Calculated properties

Formula	System	Method	Remark	Transition-state energy relative to the separated reactants [eV]	Barrier height measured from the adsorbed state [eV]	Shift of the transition-state energy by the inhibitor, inhibited less uninhibited surface, each at its best site [eV]
bare TiN(100) surface	reaction Ru(EtCp)(NC4H4) → C11H12NRu* + H* (by C-H scission, on the surface's metal atoms; Ru(EtCp)(NC4H4) = (ethylcyclopentadienyl)(pyrrolyl)ruthenium) at a full inhibitor layer of bis(dimethylamino)dimethylsilane (bound by SiMe2(NMe2)2 → SiC4H12N* + C2H6N*; 1.1 per nm²), less one molecule per cell,, slab cell with a surface area of 1.78 nm²	optB88-vdW//r2SCAN+rVV10	not checked against measurements	-0.83	1.85	-0.25